Calculated properties

LaCoAl [Pbcm], Pd substituting for Co, 1 in 8 by HSE (remark: doubtful: it relaxed to a cell whose proportions differ from the given one's by over 8%) -> substitutional energy -2.1 eV
InGaZnO4 [R3m], Re substituting for Ga, 1 in 4 by optB88-vdW (remark: doubtful: it includes the strain energy of another functional's geometry) -> substitutional energy 4.3 eV